At the MS2 level, CuInOTe in Pmm2, No. 25 (remark: doubtful: it includes the strain energy of another functional's geometry) shows an E<sub>form</sub> of -0.4 eV per atom. At the PBE+D3 level, ordered ZnS<sub>0.25</sub>Se<sub>0.75</sub> in Cc, No. 9 shows an E<sub>form</sub> of -0.8 eV per atom. According to SevenNet-0 (machine-learned potential), OsNbLi<sub>2</sub>O<sub>6</sub> in R3, No. 146 has a G<sub>Hill</sub> of 64.73 GPa, a VRH-averaged elastic modulus E of 163.5 GPa, a stiffness matrix element C11 of 187.4 GPa, a stiffness matrix element C12 of 55.38 GPa, a stiffness matrix element C13 of 88.73 GPa and a stiffness matrix element C33 of 202.3 GPa. According to PBE, AlCu<sub>2</sub>Ag<sub>2</sub> in R3m, No. 160 (under biaxial strain of +1.6% in the (0001) plane, other dimensions fixed) has a DOS within ~0.2 eV of E<sub>F</sub> of 0.300 states/eV per atom.